First-principles data

* NbAl3 (I4/mmm), K migration by the vacancy mechanism, on Al's site, paired with a vacancy of Al: r2SCAN meta-GGA magnetic moment of K at the transition state 0 Bohr magnetons, relaxation volume ΔV<sub>rel</sub> at the transition state 14.6 Å³, d<sub>min</sub>(K-Nb) at the TS 2.75 Å, d<sub>min</sub>(K-Al) at the TS 2.81 Å